Computed values

SevenNet-l3i5 (machine-learned potential) gives Sc3Ni2Si4 (space group C2/m) (remark: without LO-TO splitting) a top zone-centre optical mode of 423 cm^-1.